First-principles data

Calculations on an O atom (bonded to 2 In and 2 Zn; 3.48 Å from the defect) at interstitial H (charge +1; as a hydroxyl; nearest metals Zn at 2.3 Å, In at 2.5 Å, In at 2.6 Å, Ga at 2.8 Å and Zn at 3.0 Å) in InGaZnO4 in the amorphous state with r2SCAN meta-GGA (remark: not checked against measurements; a learned potential made the glass; without the cell's charged background, about 0.2 eV higher per unit of positive charge; with the core hole its sign may differ) yield an initial-state ΔBE(O 1s) vs. the O mean in the defect-free film of -0.25 eV and an initial-state contribution to the O 1s binding energy shift, referenced to the same atom with no defect present of 0.14 eV.